Cs2TlAs (P21/m), (010) surface, 9.9 Å film / WC / IP: 2.28 eV
BaCaO2 (Pnma), (010) surface, 7.3 Å film / DFT (r2SCAN) / γ_surf: 0.94 J/m2
orthorhombic Ca2IrLa (Pnma, #62), (0 1 0) surface, 4.8 Å thick film / mBEEF / workfunction: 2.58 eV
tetragonal Mg2NaP2Rb (P4mm, #99), neutral sodium vacancy, 24-atom host supercell, chemical potentials taken from the elemental phases / DFT (r2SCAN) / formation energy E_f: 1.76 eV
AlAu2, (110) thin film, thickness ~10 Å, Ag replacing the outermost Au atoms / DFT (LDA) / average DOS within approximately ±0.2 eV of the Fermi level: 0.261 states/eV per atom
monoclinic HfN2Zr (C2/m, #12), (0 1 0) surface, 6.3 Å thick film / WC / calculated VBM–CBM gap: 0.00 eV
orthorhombic AgS4ScSn (Imma, #74) / hybrid DFT (HSE06) / calculated VBM–CBM gap: 0.97 eV
VHfNbC3 (P3m1), (11-20) surface, 9.4 Å film / DFT (r2SCAN) / average nearest-neighbour interatomic distance: 2.068 Å / film thickness t from the outermost nuclear positions: 7.935 Å / shortest interatomic distance d_min: 1.898 Å
orthorhombic CdMg2Te4Zn (Pmm2, #25) / RS-DDH / calculated VBM–CBM gap: 2.39 eV
hexagonal Fe5Si3 (P63/mcm, #193), gallium atom occupying an iron lattice site (15-fold site), 1/20 substitution / r2SCAN+rVV10 / ΔE_sub: 1.01 eV
orthorhombic Cu4InNi2Sn (Imma, #74) / PET-OMat-S (machine-learned potential) (remark: doubtful: the cell and its end members may not have kept one structure) / mixing enthalpy with respect to P4/nmm Cu2NiSn and P4/nmm Cu2NiIn: -1.821 meV/atom
orthorhombic silver indium selenide, (1 0 0) surface, 14.6 Å thick film / HISS (remark: doubtful: it includes the strain energy of another functional's geometry) / γ_surf: 0.36 J/m2
tetragonal Ba4F4Na4S3Se (I4mm, #107) / DFT-PBEsol / formation energy per atom: -2.38 eV atom⁻¹
monoclinic Ga5In2Sb7 (Cm, #8) / DFT (r2SCAN) / lattice constant a: 14.64 Å / lattice parameter b: 4.420 Å / c: 13.29 Å / β angle of the conventional unit cell: 95.78 °
orthorhombic NbTi3 (Amm2, #38), (0 1 0) surface, 7.9 Å thick film / DFT (r2SCAN) / workfunction: 3.29 eV
monoclinic Cd2P4Sr3 (C2/m, #12), carbon atom occupying a phosphorus lattice site (8-fold site), 1/16 substitution / DFT (LDA) (remark: doubtful: the moment doesn't fit the electron count, so bands are partly filled on this k-mesh) / total magnetization of the cell: 0.564 μB / largest on-site spin moment: 0.187 μB